DFT results

We ran LAK on KTcS4 (space group I41/a) and found that its computed direct band gap is 0.873 eV.
We ran HSEsol on zinc-blende AlSb (pressure: 4 GPa) and found that its computed direct band gap is 2.875 eV. In experiments on AlSb (F-43m), the smallest direct gap is 2.22 eV (single crystal, 300 K, p-type, electroreflectance).
We ran GW (G₀W₀@PBE) on scandium gallium nitride (Sc2GaN3) (space group P-3m1, #164) and found that its computed direct band gap is 3.022 eV.
When zinc-blende GaP (space group F-43m, #216) is calculated with GW (G₀W₀@PBE), the computed direct band gap is 2.771 eV. As measured, GaP (F-43m) has a smallest direct gap of 2.78 eV (298 K, at zone centre).
We ran HSE06 on layered LiCoO2 and found that its computed direct band gap is 4.176 eV.
We ran WC on ordered In0.5Al0.5P (space group P-4m2, #115) (uniaxial strain ∥ [110]: +0.8%) and found that its computed direct band gap is 1.636 eV. Experiment gives In0.5Al0.5P (alloy, F-43m) a smallest direct gap of 2.61 eV (film, 6e+17 carriers per cm³, p-type cladding layer in laser structure, photoreflectance).
We ran PBEsol on rhombohedral Al4C3 (space group R-3m, #166) (uniaxial strain ∥ [0001]: +0.75%) and found that its computed direct band gap is 1.911 eV.
We ran HSE06@PBE on potassium iodide (KI) (space group Fm-3m, #225) (pressure: 2 GPa) and found that its computed direct band gap is 5.240 eV. In the lab, KI (Fm-3m) at ambient pressure shows a band gap of 6.34 eV.
We ran HSE06 on ordered In0.5Al0.5Sb (space group P-4m2, #115) (-0.75% equibiaxial strain in (001)) and found that its computed direct band gap is 1.332 eV.
When CaAlSiH (space group P3m1, #156) (-1% equibiaxial strain in (0001)) is calculated with GLLB-SC, the computed direct band gap is 1.902 eV.
When ordered Si0.5Ge0.5 (space group P-6m2, #187) (-3.6% equibiaxial strain in (10-10), other strain components zero) is calculated with r2SCAN (remark: doubtful: the gap is so narrow that the bands may be crossed or inverted), the computed direct band gap is 0.585 eV.
We ran PBE0@PBE on InAl2BN4 (space group P-42m, #111) (uniaxial strain ∥ [001]: +2%) and found that its computed direct band gap is 3.980 eV.